Computed values

bare amorphous InGaZnO4 substrate, In atom (in C4H10In; bonded to 2 C, and to 2 O of the surface) of reacted InEt3 (split into C4H10In (on O) and C2H5 (on In)), adsorption density 0.86 nm⁻² | r2SCAN+rVV10 (remark: one small patch, and a learned potential made the glass; other products may be lower) | bond length d(In-C): 2.17 Å | shortest In–O bond length to the surface: 2.20 Å | d_max(In–O) to the surface: 2.22 Å | Δz above the uppermost heavy atom of the adsorbate-free surface: 0.4 Å
Si(100)-(2×1) with the dangling bond of every dimer atom saturated by one H, In atom (in CH3In; bonded to C, and to 2 Si of the surface) of reacted InMe3 (split into CH3In (on Si) and 2 × CH3 (on Si)), adsorption density 0.85 nm⁻² | r2SCAN+rVV10 (remark: other products may be lower) | bond length d(In-C): 2.16 Å | d(In–Si_surf): 2.56 Å | Δz above the uppermost heavy atom of the adsorbate-free surface: 0.3 Å
bare W(110), In atom (in CH3In; bonded to C, and to 4 W of the surface) of reacted InMe3 (split into CH3In (on W) and 2 × CH3 (on W)), coverage 0.88 per nm² | r2SCAN+rVV10 (remark: other products may be lower) | bond length d(In-C): 2.15 Å | shortest In–W bond length to the surface: 2.79 Å | d_max(In–W) to the surface: 3.18 Å | Δz above the uppermost heavy atom of the adsorbate-free surface: 2.3 Å